Computed values

Calculations on ordered Cd0.4Zn0.6Se0.8Te0.2 (space group Imm2, No. 44) (biaxially strained by +3% in the (001) plane) with DFT-LDA (remark: doubtful: the gap is so narrow that the bands may be inverted) yield a hole effective mass mh* harmonically averaged over directions of 0.095 m_e.